Calculated properties

crystal & system & functional & remark & result \\
\hline
reaction Mo(CH2CHCH2)Cp(CO)2* → MoCp(CO)2* + CH2CHCH2* on Mo(321) precovered with 1.8 (Cp) per nm² & 1.67 nm² cell & harmonic transition-state theory on optB88-vdW//rev-vdW-DF2 & the same calculation in rev-vdW-DF2 missed its lab check on clean surfaces' barriers; the barrier may be far too high, as the path may not begin at the reactant's lowest pose; DFT didn't follow the whole path; may be too fast, as any rise to the separated fragments isn't counted & log10 of the reactive sticking coefficient at 300 °C, neglecting site blocking by the layer 0.0 \\
the reaction Si3H8* → SiH3SiH2* + SiH3* on Si-terminated tetragonal MoSi2(112) precovered with 14.5 F per nm² & 1.24 nm² cell & harmonic transition-state theory on r²SCAN+rVV10//rev-vdW-DF2 & the same calculation in rev-vdW-DF2 missed its lab check on clean surfaces' barriers; the layer has a lower arrangement that the search missed; the surface itself rearranges; counts from the reactant's rearranged layer; may include a further rebuilding of the surface; no saddle, and the path may rise further & log10 of the reactive sticking coefficient at 300 °C, neglecting site blocking by the layer -22.0 \\
reaction Rh(Me-amd)(CO)2* → Rh(Me-amd)(CO)* + CO* on Rh(111) precovered with 23.5 B per nm² & 1.57 nm² cell, Me-amd: N,N'-dimethylacetamidinate & harmonic transition-state theory on RPBE//rev-vdW-DF2 & the layer has a lower arrangement that the search missed; the surface itself rearranges; the search may have missed a lower arrangement of the layer; may be too fast, as any rise to the separated fragments isn't counted & common logarithm of the reaction probability per molecule striking the surface from the gas at 300 °C -17.3 \\
elementary step CH3OH(ad) → CH2OH(ad) + H(ad) on acac-modified Ru(10-15) (ligand density 1.8 nm⁻²) & 1.69 nm² cell, acac: acetylacetonate & harmonic transition-state theory on RPBE//rev-vdW-DF2 & any barrier to entering the layer is left out & log10 of the reactive sticking coefficient at 300 °C, neglecting site blocking by the layer -8.0 \\